Calculated properties

| formula | space group | theory | energy of formation [eV per atom] |
|---|---|---|---|
| VCr₃Pt₁₂ | Im3̄m | SevenNet-l3i5 (machine-learned potential) | -0.3 |
| Ru₃RhAl₄ | P4/mmm | r2SCAN | -0.9 |
| ZrTiAg | P4/nmm | PBEsol | -0.1 |
| BaCu₂P₄ | Fddd | r2SCAN | -0.6 |